1. W (wolfram) [Im3̄m, #229], under uniaxial compression along [110], all other stress components relaxed: DFT (r2SCAN) W–W distance for the most elongated neighbor pair under 10% compressive strain 3.318 Å, W–W distance for the most elongated neighbor pair under 11.2% compressive strain 3.363 Å, W–W distance for the most elongated neighbor pair under 12% compressive strain 3.392 Å, W–W distance for the most elongated neighbor pair under 12.5% compressive strain 3.416 Å, W–W distance for the most elongated neighbor pair under 13% compressive strain 3.444 Å, W–W distance for the most elongated neighbor pair under 14% compressive strain 3.518 Å